Task: estimate the PBE+D3(BJ) result for LaKSi2O6 (space group Pmn21).
Answer: reciprocal of the direction-averaged inverse hole effective mass 4.332 m_e

Q: What does DFT-PBEsol give for Pb4Sn2SeSTe4 (space group Cm) (remark: doubtful: the gap is so narrow that the bands may be inverted)?
A: The reciprocal of the direction-averaged inverse hole effective mass is 0.083 m_e.

Q: What does PBE+D3(BJ) give for Na3AgF4 (space group Pm-3m) (remark: doubtful)?
A: The reciprocal of the direction-averaged inverse hole effective mass is 1.220 m_e.

Q: What does r²SCAN+D3(BJ) give for GaInSSe (space group P63mc)?
A: The reciprocal of the direction-averaged inverse hole effective mass is 0.334 m_e.

Q: What does DFT-PBE give for ordered W0.5Mo0.5O3 (space group Pm) (remark: doubtful)?
A: The reciprocal of the direction-averaged inverse hole effective mass is 1.764 m_e.

Task: estimate the rev-vdW-DF2 result for HfSiTe4 (space group Cmc21).
Answer: reciprocal of the direction-averaged inverse hole effective mass 0.497 m_e

Q: What does DFT-PBEsol give for rock-salt CsF (space group Fm-3m)?
A: The reciprocal of the direction-averaged inverse hole effective mass is 1.820 m_e.

Task: estimate the rev-vdW-DF2 result for a 2D form of orthorhombic tin monoselenide (space group Pnma) (4 monolayers) (remark: doubtful).
Answer: reciprocal of the direction-averaged inverse hole effective mass 0.273 m_e

Task: estimate the DFT-PBEsol result for GaAlSc2O6 (space group Cm) (remark: doubtful).
Answer: reciprocal of the direction-averaged inverse hole effective mass 2.198 m_e

Q: What does DFT-PBE give for Ca4SrBaF12 (space group C2/m) (remark: doubtful)?
A: The reciprocal of the direction-averaged inverse hole effective mass is 2.556 m_e.

Task: estimate the DFT-PBE result for Ga3In3SbP5 (space group P31m).
Answer: reciprocal of the direction-averaged inverse hole effective mass 0.173 m_e

Task: estimate the DFT-PBE result for GaIn2Sc3N6 (space group C2/m).
Answer: reciprocal of the direction-averaged inverse hole effective mass 0.621 m_e, G_VRH 114.4 GPa, Hill Young's modulus E_H 283.3 GPa and max. Γ phonon freq. (computed cell) 571.6 cm-1

Q: What does DFT (r2SCAN) give for WNiPbSrO6 (space group F-43m) (remark: doubtful)?
A: The reciprocal of the direction-averaged inverse hole effective mass is 0.706 m_e.

Q: What does LAK give for Li3SbSe3 (space group R-3)?
A: The reciprocal of the direction-averaged inverse hole effective mass is 0.976 m_e.

Task: estimate the DFT-PBE result for Sc6GaInN8 (space group Fmm2).
Answer: reciprocal of the direction-averaged inverse hole effective mass 0.397 m_e and GaSc3N4–InSc3N4 mixing energy (Pmm2 endmembers as reference) -2.551 meV/atom

Q: What does DFT (LDA) give for Pb6SeS2Te3 (space group Cm)?
A: The reciprocal of the direction-averaged inverse hole effective mass is 0.165 m_e.

Task: estimate the DFT-PBEsol result for Al3InAs4 (space group P-43m).
Answer: reciprocal of the direction-averaged inverse hole effective mass 0.210 m_e

Q: What does DFT-PBE give for Al4GaScIn2N8 (space group Cm) (remark: doubtful)?
A: The reciprocal of the direction-averaged inverse hole effective mass is 0.723 m_e.

Q: What does revPBE+D3(BJ) give for Li2N2S3O3 (space group C2) (remark: doubtful)?
A: The reciprocal of the direction-averaged inverse hole effective mass is 1.673 m_e.

Task: estimate the DFT-PBE result for Bi3Au2Ag2K8Sb (space group Cm).
Answer: reciprocal of the direction-averaged inverse hole effective mass 1.175 m_e and K4AgAuSb2–K4AgAuBi2 mixing energy (C2/m endmembers as reference) 0.641 meV/atom

Q: What does DFT-PBEsol give for AlLuGa2O6 (space group R3)?
A: The reciprocal of the direction-averaged inverse hole effective mass is 1.803 m_e, the G_VRH is 85.16 GPa, the Hill Young's modulus E_H is 223.3 GPa, the max. Γ phonon freq. (computed cell) is 665.9 cm-1, the Poisson's ratio (Hill) is 0.311 and the longitudinal sound speed in the polycrystalline material is 6.623 km/s.

Q: What does DFT (r2SCAN) give for GaInLi2O4 (space group P-3m1)?
A: The reciprocal of the direction-averaged inverse hole effective mass is 1.476 m_e.

Q: What does r²SCAN+rVV10 give for a 2D form of antimony(III) phosphate (SbPO4) (space group P21/m) (2 monolayers)?
A: The reciprocal of the direction-averaged inverse hole effective mass is 1.593 m_e.

Q: What does WC give for InAlSO2 (space group P1)?
A: The reciprocal of the direction-averaged inverse hole effective mass is 1.401 m_e.